r2SCAN gives In at the (11-24)[1-100] symmetric tilt grain boundary in hcp Ru (most stable site, one solute atom per 0.65 nm²) a minimum In-Ru distance from the solute of 2.80 angstrom, a net Bader charge of the In solute of 0.55 e and a V_Voronoi of the In solute of 16.7 Å3. r2SCAN molecular dynamics gives the recoil ejection of Br from the surface of hydroxylated α-Al2O3(0001), with 15.3 bridging OH per nm², then modified (OH replaced by Br: 0.7 per nm²) (individual trajectory of bromine recoiling perpendicularly outward from the very top of the slab, initial kinetic energy 5.596 eV, 1 Br–Al bond to the surface, 0 K, 1.37 nm² cell) a peak retarding force on the recoiling bromine atom of 0.93 eV/Å, an outward normal displacement of Br at peak force of 1.53 angstrom, a polar angle of the outgoing velocity as the Br comes free of 2 degrees, a lateral kinetic energy of the Br atom as it clears the surface of 0.00 eV, a kinetic energy in the slab upon escape of the bromine atom of 0.12 eV and a maximum atomic displacement in the slab as the Br atom clears the surface of 0.39 angstrom. LAK with a full core hole on r2SCAN geometries gives the O atom (of those within 4 Å) whose 1s level changes most at an O vacancy (charge 0) in InGaZnO4 in a low-density amorphous state at 5.53 g/cm³ (remark: such values missed their lab check; a learned potential made the glass; some sites may ionize in a larger cell; some sites include a lasting rearrangement of the glass) a site-averaged oxygen K-edge X-ray absorption centroid shift (4 sites bonded to 1 indium and 2 gallium atoms, each referenced to the same atom without the defect) of 0.04 eV and a per-atom defect-induced shift of the O K-edge centroid, averaged over the 7 O sites coordinated by 1 In, 1 Ga and 1 Zn of 0.00 eV. r2SCAN+rVV10 gives Hf0.5Zr0.5O2:Gd (12.5 cat%) in the monoclinic P21/c phase with compensating V_O on 3.12% of sites (coherent with the (111) plane of the polar phase at +2% biaxial strain, in its own most stable orientation, one SQS supercell (Hf14Zr14Gd4O62)) (remark: not checked against measurements; the polar phase is strongly distorted) an energy above the polar Pca2_1 film of 12.5 meV per formula unit. r2SCAN gives a Zn atom (bonded to 4 O; 2.98 Å from the defect) at an O vacancy with one H 3.5 Å away (charge -1; as H on metal; the missing O was bonded to 1 In and 3 Zn; the metals nearest to the vacant site are In at 1.6 Å, Zn at 1.9 Å, Zn at 2.6 Å, Zn at 2.6 Å and Zn at 3.0 Å) in amorphous ternary oxide containing indium and zinc in a mole ratio of 1 to 5 (remark: such values missed their lab check; a learned potential made the glass; metals trap two of the electrons, and in HSE06 such forms are almost never as stable as charge +1; includes a lasting rearrangement of the glass) a C_Q(⁶⁷Zn) of -22.6 MHz and a η_Q of 0.53. r2SCAN-D4//ωB97X-D3(BJ) gives the entrance-channel complex of the gas-phase Sn(NH2)3Cl + NH3 → Sn(NH2)4 + HCl protolysis (singlet state) (remark: not checked against measurements) a relative enthalpy ΔH at 298 K (isolated reactants taken as zero) of -31.6 kJ mol⁻¹. binary-encounter-Bethe (BEB) theory on Hartree-Fock orbitals with an ωB97M-V threshold predicts that gaseous Mo(C2Me2)(CO)5 (name: (2-butyne)pentacarbonylmolybdenum) (remark: not checked against measurements) has a peak electron-impact total ionization cross section (TICS) of 27.0 Å² and a position of the maximum in the electron ionisation cross-section of 85 eV. r2SCAN+rVV10 gives the TaC(110)/wz-AlN(0001)/TaC(110) stack in short circuit (t_FE = 8 cation layers, B1-TaC strained to the FE lattice, abrupt monodomain model, layer 1 at the interface P points away from) (remark: not checked against measurements; an electrode reconstructed) a mean cation Bader charge q_Bader in cation plane 7 of 2.40 e and a mean cation Bader charge q_Bader in cation plane 8 of 2.26 e. HSE06 gives Si- and Ce-codoped o-ZrO2 (Pca2₁), Si at 3.12% and Ce at 3.12% of the cation sublattice (0 GPa, Zr30SiCeO64 quasirandom supercell, single configuration, single domain, 1-axis on the long axis, 3-axis on the polarization vector as defined from cubic fluorite) (remark: not checked against measurements) a stiffness matrix element C44 of 77 GPa, a stiffness matrix element C55 of 59 GPa and a stiffness matrix element C66 of 101 GPa. HSE06 predicts that the Si_{Hf}–Vac_{O} center in ferroelectric orthorhombic hafnium(IV) oxide (charge +1, spin 1/2, on the O site with 4 Hf at a mean 2.18 Å, about C1 symmetry, nucleus: Hf with 6 O at 2.02 to 2.26 Å, with the most spin) (remark: hardly checked against measurements for such a metal; the electron may be partly the host's own; the orbital term is left out, and may be large; the isotropic part lacks core polarization) has a smallest-magnitude principal value of the ¹⁷⁷Hf hyperfine tensor of 140 MHz, a ¹⁷⁷Hf principal hyperfine coupling constant (middle by magnitude) of 147 MHz and a principal component of A(¹⁷⁷Hf) with the largest absolute value of 179 MHz. r2SCAN predicts that He migration by the interstitial mechanism in TiSi in Pnma (at the highest saddle for diffusion along [010], He next to 2 Ti and 2 Si) (remark: rough, from a coarse k-mesh) has a trace of the relaxation volume tensor of 7.7 Å3. r2SCAN predicts that Be on In's site next to O on P's site in zinc-blende InP in F-43m (charge +2) has an atoms-in-molecules (AIM) charge of one phosphorus atom 2.7 Å from the defect's center of 0.38 e, an average net Bader charge of 2 phosphorus atoms at a distance of 2.9 Å from the defect centre of -1.12 e, an average net Bader charge of 2 indium atoms at a distance of 4.0 Å from the defect centre of 0.77 e, an average net Bader charge of 3 indium atoms at a distance of 4.1 Å from the defect centre of 0.82 e, an atoms-in-molecules (AIM) charge of one indium atom 4.3 Å from the defect's center of 0.76 e and an atoms-in-molecules (AIM) charge of one phosphorus atom 4.4 Å from the defect's center of -0.80 e. HSE06 on r2SCAN geometries gives an O atom (bonded to 3 In and 2 Zn; 4.00 Å from the defect) at an O vacancy holding one H (charge -1; as H on metal; the missing O was bonded to 1 In and 2 Zn; nearest metals Zn at 1.8 Å, In at 1.9 Å, Zn at 1.9 Å, In at 3.1 Å and Ga at 3.5 Å) in amorphous indium gallium zinc oxide with an atomic ratio of In:Ga:Zn = 3:1:2 (remark: such values missed their lab check; a learned potential made the glass; it may ionize in a larger cell; metals trap two of the electrons, and in HSE06 such forms are almost never as stable as charge +1; the sign means little, as η is near 1) a nuclear quadrupole coupling constant C_Q of ¹⁷O of 1.88 MHz. HSE06 on r2SCAN geometries predicts that an O atom (bonded to 2 In and 1 Ga; 3.01 Å from the defect) at an O vacancy (charge 0; the missing O was bonded to 4 In; nearest metals In at 1.8 Å, In at 1.9 Å, In at 2.3 Å, In at 2.8 Å and Zn at 3.8 Å) in amorphous In-Ga-Zn oxide (In:Ga:Zn = 3:1:1) (remark: such values missed their lab check; a learned potential made the glass; the structure isn't a minimum in HSE06; includes a lasting rearrangement of the glass) has a nuclear quadrupole coupling constant C_Q of ¹⁷O of 5.46 MHz. PBEsol gives Y-doped polar orthorhombic HfO2 (Pca2₁) with Y on 12.5% of cation sites and charge-compensating vacancies on 3.12% of O sites ((111) epitaxial film, -2% biaxial strain, alloy modeled by one Hf28Y4O62 SQS) (remark: not checked against measurements) a mean static relative permittivity at constant strain of 22.1, a κ along the surface normal of the film (static, fixed strain) of 23.1, a direction-averaged optical permittivity of 4.99, a clamped static relative permittivity along a (long axis) of 19.6, a static dielectric tensor component ε_22 at constant strain of 23.1 and an ε_cc(0) at fixed strain, c being the polar axis of 23.7. HSE06 ΔSCF on HSE06+D3(BJ) geometries predicts that a Hf atom (bonded to 7 O at 2.01 to 2.73 Å; 2.5 Å from the defect's centre; 5.3 Å into the amorphous HfO2 from the interface) at an O vacancy (charge +2; 5.1 Å into the amorphous HfO2 from the interface) in a stack of amorphous HfO2/monolayer MoS2 stack (remark: atoms' shifts narrowly missed their lab check; one small model of the interface; includes a wider rearrangement of the stack; the frozen core made Hf's shifts 21% too large in test molecules) has a core-level shift (CLS) of Hf 4f from its mean binding energy inside the pristine (defect-free) amorphous HfO2 of 0.58 eV. r2SCAN predicts that a (100)-oriented CuZn surface in Pm-3m (topmost Zn atom on the Zn-terminated side of a relaxed 17.5 Å thick (1×1) slab, other side Cu-terminated, cleaved between planes 1.46 Å apart) has an atomic displacement along the outward surface normal from the bulk-truncated position of -0.05 angstrom, an in-plane displacement from the bulk position of 0.00 angstrom, a net Bader charge of 0.13 e and a nearest Zn–Cu separation of 2.477 angstrom. r2SCAN+rVV10 predicts that a short-circuited metal-insulator-metal stack (metal: Mo(110), insulator: wurtzite Al0.67Sc0.33N(0001)) (8 cation planes thick, ordered alloy with zigzag chains of the rarer cation, bcc Mo strained to fit the film, single domain, with 1/3 F added for each outermost cation at its top interface, at the bottom electrode) (remark: this method missed its lab check; an interface reacted; includes any change in the interface's bonding) has an electron barrier change ΔΦ_n upon polarization switching (away from the electrode minus toward it) of -0.38 eV and an effective screening length λ_eff of -0.015 angstrom. r2SCAN predicts that (Be, O)-codoped zb-Al0.75Sc0.25N (Be on 2.08% of cation sites, O on 2.08% of anion sites) (fully relaxed, single Al35Sc12BeN47O SQS) (remark: not checked against measurements) has an a of 4.490 angstrom. DD-PBE0 on HSE06 geometries predicts that Co_{Sn} in rutile tin(IV) oxide in P42/mnm (charge 0, spin 1/2, about D2h symmetry, nucleus: Sn with 6 O at 2.05 to 2.08 Å, 3.15 Å from the atom with the most spin, mean of 2 alike) (remark: the isotropic part lacks core polarization) has a ¹¹⁹Sn isotropic hyperfine parameter of -17.8 MHz and an axial component b of the tin-119 hyperfine tensor (A∥ = A_iso + 2b) of -1.17 MHz. ωB97M-V/SMD//B3LYP-D4 gives the third transition state in the aqueous cleavage of the Si-Si bond of SiH(OSiH3)(SiH3)-SiH3 (a cluster model of silicon's native oxide) by water (helped by NH3) (3 further explicit waters, etchant at 1 mol/L, associative path; at this point: H transfer) an intrinsic atomic orbital (IAO) charge on the Si center of 1.17 e and an IAO charge on the leaving Si of -0.06 e. r2SCAN+rVV10 gives a rearranged form of hydroxylated tetragonal SrTiO3(001), SrO-ended, with OH that bridge two Sr and lattice OH, after replacing 3.3 OH per nm² by F (1.21 nm² cell) a ΔE_vac vs. the unmodified surface (referenced to the potential deep in the slab) of 1.16 eV. HSE06 predicts that Ta_{i} in MgZn3Se4 in P-43m (ordered alloy) (remark: a lower state may be missing; this method missed its lab check on levels) has a FWHM at 300 K of the luminescence from hole capture by a centre of charge +1 of 0.45 eV. LC-ωPBE-D3(BJ)/SMD//B3LYP-D4 predicts that the cleavage of the Si-N bond in Si(NH2)3-N(SiH3)2 (Si3N4 cluster model) by aqueous HF in the presence of H3PO4 (3 extra explicit H2O, [preassociated etchant] = 1 M, associative mechanism) (remark: this method missed its lab check; the change with temperature is unreliable; probably overstates the barrier, as another protonated group would leave first; rough, as its top isn't a saddle; ωB97M-V's Si-N barriers are far below those from measured etch rates) has a log10(k_Eyring/s⁻¹) per bond at 80 °C with 1 mol/L pre-associated etchant of -4.1 and a log10(k_Eyring/s⁻¹) per bond at 160 °C with 1 mol/L pre-associated etchant of -1.1. PBEsol on HSE06 geometries gives Zr_{La} in A-type lanthanum sesquioxide (charge 0, spin 1/2, about Cs symmetry, nucleus: La with 7 O at 2.37 to 2.95 Å, 3.57 Å from the atom with the most spin, mean of 2 alike) (remark: this charge is never the stable one) a N↑ − N↓ in the atom's Voronoi cell of 0.070 electrons. r2SCAN gives an O atom (bonded to 1 In and 2 Ga; 3.95 Å from the defect) at an O vacancy holding one H (charge -1; as H on metal; the missing O was bonded to 2 In and 2 Ga; nearest metals In at 1.6 Å, In at 2.1 Å, Ga at 2.2 Å, Ga at 2.3 Å and Zn at 3.4 Å) in amorphous In-Ga-Zn oxide (In:Ga:Zn = 2:3:1) (remark: not checked against measurements; a learned potential made the glass; metals trap two of the electrons, and in HSE06 such forms are almost never as stable as charge +1; without the cell's charged background, about 0.2 eV higher per unit of positive charge; with the core hole its sign may differ) an initial-state oxygen 1s core-electron binding energy minus its mean value in the film without defects of 0.07 eV and an O 1s BE shift (initial state only, same atom, defective minus pristine) of -0.05 eV. LC-ωPBE-D3(BJ)/SMD//B3LYP-D4 predicts that H3PO4-induced splitting of Ge(SiH3)3-OH (SiGe model cluster) at its Ge–O bond under aqueous conditions (3 additional explicit H₂O, etchant at 1 mol L⁻¹, alternative pathway (associative) rather than the lowest found) (remark: this method missed its lab check; rough, as a constrained structure stands in for a saddle) has an effective activation Gibbs energy at 25 °C (maximum rise above the lowest preceding minimum, reactants included) of 46.2 kJ mol⁻¹. r2SCAN ΔSCF on r2SCAN+rVV10 geometries predicts that a C atom (in C6H10; bonded to 2 C, and to Si of the surface) of reacted 3-hexyne (turned into C7H13 (with CH3 from the slab, on Si)) on a-SiO2 with 2.1 OSiMe3/nm² and 2.1 OH/nm² (θ = 0.69 nm⁻²) (remark: its lab check passed, but had no case like this; one small patch, and a learned potential made the glass; the surface is metastable, as it has a lower form; other products may be lower) has a C 1s binding energy (referenced to the vacuum level of the adsorbate-free surface, calibrated to one measured line) of 288.28 eV. RPBE on rescaled r2SCAN geometries predicts that the Ta-F pair (Ta on Cu's site and F on Cu's site) in Cu in Fm-3m (108-site supercell, 4.18 Å apart, on lattice sites 3.57 Å apart, sharing no host neighbours) (remark: the same calculation in r2SCAN missed its lab check on indium's pairs in Cu and Ag; the interaction reaches far, so further shells and periodic images may matter) has a binding energy (positive for attraction) of -0.031 eV. r2SCAN gives an O atom (bonded to 1 In, 1 Ga and 1 Zn; to 1 In, 2 Ga and 1 Zn without the defect; 2.73 Å from the defect) at an O vacancy with one H 2.6 Å away (charge -1; as H on metal; the missing O was bonded to 1 Ga and 3 Zn; the metals nearest to the vacant site are Ga at 1.5 Å, Zn at 1.7 Å, Zn at 1.8 Å, Zn at 3.0 Å and Ga at 3.3 Å) in amorphous indium gallium zinc oxide with an atomic ratio of In:Ga:Zn = 1:3:2 (remark: such values missed their lab check; a learned potential made the glass; metals trap two of the electrons, and in HSE06 such forms are almost never as stable as charge +1; the sign means little, as η is near 1) a nuclear quadrupole coupling constant C_Q of ¹⁷O of 1.41 MHz and a η_Q of 0.94. r2SCAN gives a primary N recoil in GaN (gallium mononitride) in P63mc (wurtzite, PKA bonded to 4 Ga, 192-atom supercell at 0 K, recoil direction [0.11 0.08 -0.19 -1], 10° from the direction to a bonded neighbor, impact parameter 0.3 Å with the Ga atom 1.9 Å ahead, single trajectory at a PKA energy of 32.6 eV) (remark: not checked against measurements) an excess potential energy ΔE_pot over the pristine lattice at the trajectory's highest-energy snapshot of 26.22 eV. RPBE + harmonic transition-state theory on rescaled r2SCAN geometries and vibrations gives migration of the sulfur interstitial in TiSi2 (titanium disilicide) in Cmcm (migration through the Si site with S kicking out its occupant, in the [001] direction of maximum diffusivity, H2S/H2 atmosphere at 1 bar per gas, extrapolated from infinite dilution without compound formation) (remark: not checked against measurements; an unconverged hop may be higher) a base-10 logarithm of the permeability in atoms per meter per second at 100 °C of -57.2, a base-10 logarithm of the permeability in atoms per meter per second at 400 °C of -22.9 and a base-10 logarithm of the permeability in atoms per meter per second at 800 °C of -6.9.